At the r²SCAN+U+rVV10 level, FeAgCs2Cl6 (Fm-3m) shows a magnetic moment of 0.00 μ_B/atom.

At the HSE level, KYS2O8 (C2/m) shows a magnetic moment of 0.00 μ_B/atom.

At the r²SCAN+rVV10 level, Sn3WO6 (C2/c) shows a magnetic moment of 0.00 μ_B/atom.

According to HSE, MgPb2F6 (P2_1/c) has a magnetic moment of 0.00 μ_B/atom.

At the PBE+U level, FeVO5P (C2/c) shows a magnetic moment of 0.00 μ_B/atom.

At the GGA-PBE level, K3BO3 (P-1) shows a magnetic moment of 0.00 μ_B/atom.

At the r²SCAN+rVV10 level, PdRe2Ta14Se2 (I4/mmm) shows a magnetic moment of 0.00 μ_B/atom.

According to r²SCAN, Be4Co2Lu (P4_2/mnm) has a magnetic moment of 0.00 μ_B/atom.

At the r²SCAN+rVV10 level, Fe2S (Cmcm) shows a magnetic moment of 1.94 μ_B/atom.

At the r²SCAN+U level, CrMnRb2F6 (P4/mmm) shows a magnetic moment of 0.00 μ_B/atom.

According to GGA-PBE, MgNa2GeO4 (Pc) has a magnetic moment of 0.00 μ_B/atom.

At the r²SCAN level, OsNF5 (P-1) shows a magnetic moment of 0.00 μ_B/atom.